Calculations on the (010) surface of Zn2Ga3Al3 (space group Immm) (9.9 Å film) with DFT-HSE06 (remark: doubtful) yield a DOS within ~0.2 eV of EF of 0.328 states/eV per atom.
With r²SCAN+D3(BJ), we obtain for neutral Li at an interstitial site in In8P7As (space group Pmmm, orthorhombic) (simulation box of 32 atoms) a DOS within ~0.4 eV of EF of 0.387 states/eV per atom.
With DFT-HSE06, we obtain for the (11-20) CuAcTeO6 surface (space group P312, trigonal) (d_slab = 5.2 Å) an EA of 5.11 eV.
With DFT-PBEsol, we obtain for the (100) TlHF2 surface (space group I4/mcm, tetragonal) (d_slab = 8.8 Å) a γ_surf of 0.16 J m⁻².
Calculations on KCs4H5 (space group R-3m, rhombohedral) with DFT (LDA) yield a directional harmonic mean hole mass ⟨1/mh*⟩⁻¹ of 0.546 mₑ.
With DFT-PBEsol, we obtain for In2Sc3YN6 (space group C2, monoclinic) a theoretical largest gap near EF of 1.441 eV and a theoretical occupied-unoccupied gap of 1.441 eV.
Calculations on Hf substituting for Ir in Nb3Ir (space group Pm-3n) (1 in 8) with r²SCAN+SOC yield a DOS within ~0.4 eV of EF of 0.725 states/eV per atom.
Calculations on the neutral O vacancy in Ta4Sr3O12 (space group Im-3, cubic) (38-atom cell, μi = μi(pure element)) with DFT-HSE06 (remark: doubtful: it includes the strain energy of another functional's geometry) yield an E_form of 6.73 eV.
Calculations on the (0001) Sc3YMg3 surface (space group P6_3/m, hexagonal) (d_slab = 10.5 Å) with r²SCAN+D3(BJ)-ATM yield a theoretical band gap Eg of 0.00 eV.
With mBEEF, we obtain for Fe2HoB2 (space group I4/mmm, tetragonal) a DOS within ~0.2 eV of EF of 1.167 states/eV per atom, an electron spin polarization in an energy window around EF of -78.10 % and a maximum atom-resolved spin moment of 3.763 Bohr magnetons.
Calculations on neutral O at an interstitial site in Al10CuAgMo4 (space group Pmmm, orthorhombic) (32-atom cell, μi = μi(pure element)) with WC (remark: doubtful: it includes the strain energy of another functional's geometry) yield an E_form of -1.75 eV.
Calculations on TiHfB4 (space group I-4m2, tetragonal) with SCAN+rVV10 (remark: doubtful: it includes the strain energy of another functional's geometry) yield a ΔEf of -1.02 eV/atom.